PET-OMat-S (machine-learned potential) run on OsCoSb4 (P2/m), (110) surface plane, thickness t = 11.3 Å finished: surface energy = 0.82 J/m²
GGA-PBE run on rutile HfO2 (P42/mnm), (001) surface plane, thickness t = 8.0 Å (remark: doubtful: it includes the strain energy of another functional's geometry) finished: surface energy = 2.16 J/m²
r2SCAN meta-GGA run on In2GaAs3 (P3m1), (11-20) surface plane, thickness t = 4.2 Å (remark: doubtful: it includes the strain energy of another functional's geometry) finished: surface energy = 0.47 J/m²
GGA-PBEsol run on ordered Mg0.5Zn0.5O (R-3m), (11-20) surface plane, thickness t = 4.6 Å (remark: doubtful: it includes the strain energy of another functional's geometry) finished: surface energy = 2.33 J/m²
PET-MAD-S 1.6 (machine-learned potential) run on bcc Mo, (001) surface plane, thickness t = 7.9 Å finished: surface energy = 3.42 J/m² [experimental value: Mo (Im-3m): mean surface energy = 2.6 J/m²]
PET-OMat-S (machine-learned potential) run on Ga3Al2NP4 (R3m), (11-20) surface, 7.5 Å film finished: surface energy = 0.60 J/m²
GGA-PBE run on Ni3Sn-type Mg0.75Cd0.25, (0001) surface plane, thickness t = 5.1 Å finished: surface energy = 0.57 J/m²
DFT-LDA run on rutile MoO2 (P42/mnm), (100) surface, 11.7 Å film (remark: doubtful: it includes the strain energy of another functional's geometry) finished: surface energy = 1.68 J/m²